With PBEsol, we obtain for neutral v_Rb in ordered Cs0.5Rb0.5Cd0.5Hg0.5Sb (P3m1) (24-atom cell, chemical potentials of the pure elements) a formation energy of 2.19 eV.

With MS-PBEl, we obtain for the (110) surface of TaNbCrRu (P4mm) (4.4 Å film) a work function of 4.36 eV.

With PBEsol, we obtain for Cl_O (6-fold site) in Na4NpO5 (I4/m) (1 out of 20) a lattice constant a of 7.548 Å, a lattice constant c of 4.775 Å, a mean distance from the doped site to its 6 nearest neighbours of 2.590 Å and a change in volume per atom of 4.625 %.

Calculations on BeZnS2 (Pna2_1) with HISS yield a computed band gap of 5.14 eV.

With LDA, we obtain for Ag2SnFCl5 (I4mm) a computed band gap of 0.72 eV.

As measured, In0.25Ga0.75As (alloy, F-43m) has a band gap of 1.18 eV (film, strained on GaAs, optical measurement). With HSE06, we obtain for Ge_In in ordered In0.25Ga0.75As (Pmm2) (1 out of 4) a computed widest gap near the Fermi level of 0.711 eV and a computed gap between filled and empty levels of 0.000 eV.

Calculations on the (10-10) surface of SrTe (P63/mmc) (8.0 Å film) with LDA (remark: doubtful: it includes the strain energy of another functional's geometry) yield a surface energy of 0.50 J/m².

With r2SCAN, we obtain for Nb3In (P4/mmm) a bulk modulus of 149 GPa.

Calculations on Sb_Bi in ZrPd6Bi (P4/mmm) (1 out of 4) with HSE06 yield a density of states within about 0.4 eV of the Fermi level of 0.320 states/eV per atom.

Calculations on the (110) surface plane of CaBiO2I (Cmcm) (5.2 Å slab) with r2SCAN yield an electron affinity of 1.80 eV.

Calculations on the (11-20) surface of K2AgAuTe2 (P-6m2) (9.4 Å film) with MACE-MPA-0 (machine-learned potential) yield a surface energy of 0.27 J/m².

Calculations on a (001) film of Hf2IrPd (about 9 Å thick (on the ordered crystal's own axes)) with BEEF-vdW yield a computed band gap of 0.00 eV.

With PBEsol, we obtain for the (001) surface plane of Pt2Ni5 (C2/m) (5.7 Å slab) a surface energy of 2.58 J/m².

With HSE06, we obtain for a neutral Ta vacancy (site 1 of 5) in Ta5C2N3 (Cm) (30-atom cell) a density of states within about 0.4 eV of the Fermi level of 0.339 states/eV per atom.

With r2SCAN+rVV10, we obtain for the (110) surface plane of V2CoPd (P4/mmm) (3.7 Å slab) a density of states within about 0.2 eV of the Fermi level of 1.407 states/eV per atom.

With r2SCAN, we obtain for Ag2TlAlS4 (I-4) a bulk modulus of 61 GPa.

Calculations on the (10-10) surface plane of PbSnS2 (P-3m1) (11.9 Å slab) with HISS (remark: doubtful: the cells may differ in a second way, such as a distortion that only some of them made, so their differences needn't come from the stated change) yield an ionization potential of 5.34 eV.

With PBEsol, we obtain for Pd substituting for Ni in Fe5Pt3Ni2 (P4/mmm) (12.5% Pd) a lattice constant a of 2.635 Å, a lattice constant c of 18.09 Å, a mean distance from the doped site to its 12 nearest neighbours of 2.591 Å and a change in volume per atom of 0.926 %.

Calculations on Te_Se in ordered ScSe0.8S0.2 (I4/m) (1 out of 12) with r2SCAN yield a substitution energy of 1.33 eV.

With r2SCAN, we obtain for Mg_Pd in TaPd2 (Immm) (1 out of 18) a density of states within about 0.4 eV of the Fermi level of 0.545 states/eV per atom.

With LDA, we obtain for Pt_Fe (15-fold site) in Fe5Si3 (P6_3/mcm) (1 out of 20) a density of states within about 0.4 eV of the Fermi level of 0.970 states/eV per atom, a spin polarisation near the Fermi level of -32.22 %, a net spin moment of the cell of 26.94 μB and a largest spin moment on one atom of 1.712 μB.

Calculations on Nb_Pd in TiPdGe (P-62m) (11.1% Nb doping) with r2SCAN+SOC yield a density of states within about 0.4 eV of the Fermi level of 0.559 states/eV per atom.

With r2SCAN, we obtain for SrCaNH (Imma) a volume of 18.0 Å³ per atom.

Calculations on a neutral Rh-on-Sb antisite (4-fold site) in Sr2Rh4GeSb3 (P-4m2) (30-atom cell) with r2SCAN yield a mean outward shift of the defect site's first shell of neighbours of -0.052 Å and a largest shift of a host atom of 0.176 Å.